DFT results

Task: estimate the DFT (r2SCAN) result for Sn incorporated on the Nb sublattice in tetragonal Nb4O5 (#137) (1-in-16 replacement).
Answer: lattice constant a 6.669 Å, c-axis length 4.856 Å, mean dopant–neighbour distance over the 5 closest atoms 2.191 Å and relative variation of the volume per atom 1.161 %

Task: estimate the PET-OMat-S (machine-learned potential) result for a neutral In vacancy (site 4 of 6) in monoclinic In6AlP2As5 (#8) (supercell size: 42 atoms, reference: pure elements).
Answer: ΔE_f 3.60 eV

Q: What does DFT (PBEsol) give for the (11-20) rhombohedral HgGa4P4Se surface (#160) (5.8 Å thick layer)?
A: The conduction band minimum below the vacuum level is 4.91 eV.

Q: What does optB86b-vdW give for Cd substituting for Ga (12-fold site) in CaPtGa5 (P4/mmm) (1 in 20)?
A: The density of electronic states g(E) within roughly 0.4 eV on either side of the Fermi level is 0.313 states/eV per atom.

Task: estimate the hybrid DFT (HSE06) result for tetragonal Ba3PbCa4Te8 (#139).
Answer: BaCaTe2–PbCaTe2 mixing energy (P4/mmm endmembers as reference) 7.000 meV atom⁻¹

Q: What does hybrid DFT (HSE06) give for Ra2TeH2 (I4/mmm)?
A: The average volume per atom is 29.2 Å³ per atom.

Task: estimate the DFT (r2SCAN) result for Cl incorporated on the Se sublattice in tetragonal Pd5ZnSe (#123) (1-in-4 replacement).
Answer: substitutional energy 1.47 eV

Task: estimate the DFT (PBEsol) result for Co16Ni2P9 (Cm) (middle pair).
Answer: density of electronic states g(E) within roughly 0.4 eV on either side of the Fermi level 0.946 states/eV per atom, spin polarization near E_F -43.27 %, net μ_spin per cell 7.151 Bohr magnetons, largest atomic spin magnetic moment 0.923 Bohr magnetons and defect pairing energy (negative when pairing is favourable) 0.005 eV